First-principles data

According to LC-ωPBE-D3(BJ)/SMD//B3LYP-D4, bond-breaking attack by aqueous HF, with HCl present, on the Si–O bond of the low-k SiOCH model cluster Si(CH3)(OH)2–OSiH3 (microsolvated by 3 additional H2O, c(preassociated etchant) = 1 mol/L, associative path) (remark: this method missed its lab check) has a Gibbs energy of the reactant complex relative to the separated reactants (25 °C) of 14.3 kJ/mol, a Gibbs energy of the first transition state relative to the separated reactants (Si-F forms and 2 H transfers, 25 °C) of 63.7 kJ/mol, a Gibbs energy of the first intermediate relative to the separated reactants (adduct, 25 °C) of 32.6 kJ/mol, a Gibbs energy of the second transition state relative to the separated reactants (H transfer, 25 °C) of 57.7 kJ/mol, a Gibbs energy of the second intermediate relative to the separated reactants (adduct, 25 °C) of 48.2 kJ/mol and a Gibbs energy of the third transition state relative to the separated reactants (Si-O breaks and H transfer, 25 °C) of 57.8 kJ/mol.
According to r2SCAN, an O atom (bonded to 2 In and 1 Zn; to 1 In and 2 Zn without the defect; 2.85 Å from the defect) at interstitial H (charge -1; as a hydroxyl; nearest metals Zn at 2.4 Å, In at 2.6 Å, Zn at 2.6 Å, In at 2.7 Å and Zn at 2.9 Å) in amorphous In-Ga-Zn-O (In:Ga:Zn = 5:1:3) (remark: not checked against measurements; a learned potential made the glass; it may ionize in a larger cell; metals trap two of the electrons, and in HSE06 such forms are almost never as stable as charge +1; includes a lasting rearrangement of the glass; without the cell's charged background, about 0.2 eV higher per unit of positive charge; with the core hole its sign may differ) has an initial-state O 1s binding-energy shift (relative to its element's mean in the defect-free film) of -1.04 eV and an initial-state O 1s binding-energy shift (relative to the same atom without the defect) of -0.46 eV.
According to HSE06 on r2SCAN geometries, a Zn atom (neighbours O at 1.97, 1.97 and 1.99 Å; H at 1.65 Å; nearest metal Zn at 2.78 Å; 1.65 Å from the defect) at an O vacancy holding one H (charge -1; as H on metal; the missing O was bonded to 1 In, 1 Ga and 2 Zn; nearest metals Zn at 1.9 Å, Zn at 1.9 Å, In at 2.5 Å, Ga at 2.9 Å and In at 3.4 Å) in amorphous In-Ga-Zn-O (In:Ga:Zn = 1:1:2) (remark: such values missed their lab check; a learned potential made the glass; it may ionize in a larger cell; metals trap two of the electrons, and in HSE06 such forms are almost never as stable as charge +1; includes a lasting rearrangement of the glass) has a quadrupole coupling C_Q of ⁶⁷Zn of 25.0 MHz and a field-gradient asymmetry η of 0.03.
According to scalar-relativistic r2SCAN, a neutral Sn atom interacting with a neutral Os atom in vacuum (interaction energy as a fraction of the bare internuclear repulsion, lowest state identified) (remark: not checked against measurements; lacks spin-orbit coupling, which matters here) has a screening function (1.8 Å apart) of 0.000208, a screening function (2 Å apart) of -7.51e-06 and a screening function (2.2 Å apart) of -0.000108.
According to r2SCAN, TaNiP (Pnma, No. 62) (lattice constants ordered as b < a < c) has a lattice constant a of 6.085 Å, a lattice constant b of 3.558 Å and a lattice constant c of 7.062 Å.
According to one-shot HSE06 on r2SCAN+rVV10 orbitals and geometries, free-standing TiO2 in the rutile structure (P42/mnm, (100) slab, thickness = 6 cation layers) (in-plane lattice constants optimized, areas taken before relaxation, unpassivated) (remark: not checked against measurements; one-shot gaps come out too wide in this compound; the k-mesh can miss a band edge) has an electron affinity (mean of both faces) of 4.50 eV and a theoretical band gap (counting any surface states) of 4.18 eV.
According to scalar-relativistic ωB97M-V, a neutral Cs atom interacting with a neutral Au atom in vacuum (collision: head-on, energy: CM frame, electronic state: lowest found) (remark: not checked against measurements) has a distance of closest approach (at 1 eV) of 2.152 Å, a distance of closest approach (at 3 eV) of 2.030 Å, a distance of closest approach (at 10 eV) of 1.813 Å, a distance of closest approach (at 30 eV) of 1.568 Å, a distance of closest approach (at 100 eV) of 1.286 Å and a distance of closest approach (at 300 eV) of 1.039 Å.
At the r2SCAN level, N on O's site in amorphous In-Ga-Zn oxide (In:Ga:Zn = 3:1:1) (at an O site originally bonded to Zn at 2.07 Å, In at 2.12 Å, In at 2.16 Å, In at 2.22 Å) (remark: a learned potential made the glass; not checked against measurements, and a related check on crystals missed; a single hole may be bound too weakly; one site in one model) shows an effective correlation energy U of -0.25 eV.